Calculated properties

We ran PBEsol on rescaled r2SCAN geometries on the Ni_Cu-O_i pair in Cu (Fm-3m) (108-atom host supercell) (remark: not checked against measurements; only an order of magnitude, with no vibrational entropy) and found that its equilibrium log₁₀[c_pair/(c1 c2)] in dilute solution at 100 °C (c1 and c2 for unpaired atoms, all concentrations per host atom) is 1.8 and its equilibrium log₁₀[c_pair/(c1 c2)] in dilute solution at 400 °C (c1 and c2 for unpaired atoms, all concentrations per host atom) is 1.3.